Simulation summary

Task: estimate the HSE06 result for La2YSn (space group P4/mmm).
Answer: density of states within about 0.2 eV of the Fermi level 0.953 states/eV per atom, mean Fermi velocity 3.549 10⁵ m/s, shear modulus (Hill average) 28.51 GPa, Young's modulus (Hill average) 70.81 GPa, elastic constant C11 77.13 GPa and elastic constant C12 22.15 GPa

Q: What does rVV10 give for Y₂SeO₅ (space group Aem2, No. 39)?
A: The calculated smallest direct gap is 2.819 eV.